First-principles data

r2SCAN meta-GGA predicts that Rh2VTa (space group P4/mmm) has a mean Bader effective charge QB of Ta of 1.21 e, a mean Bader effective charge QB of V of 1.02 e and a mean Bader effective charge QB of Rh of -1.11 e.
r2SCAN meta-GGA predicts that Zn3Zr (space group P63/mmc) has a mean Bader effective charge QB of Zr of 1.39 e and a mean Bader effective charge QB of Zn of -0.46 e.
r²SCAN+rVV10 gives HfCe3K3S8 (space group R-3m) a mean Bader effective charge QB of K of 0.82 e, a mean Bader effective charge QB of Ce of 1.88 e, a mean Bader effective charge QB of Hf of 2.28 e and a mean Bader effective charge QB of S of -1.30 e.
r2SCAN meta-GGA gives NbO(AsO4) (space group Pna21) a mean Bader effective charge QB of Nb of 2.99 e, a mean Bader effective charge QB of As of 2.96 e and a mean Bader effective charge QB of O of -1.19 e.